Q: What does DFT-PBE give for Mn3Ni6Se4S4 (R3m)?
A: The net moment is 0.0 μB/atom.

Q: What does r2SCAN+U give for VScCs2F6 (I4/mmm)?
A: The net moment is 0.0 μB/atom.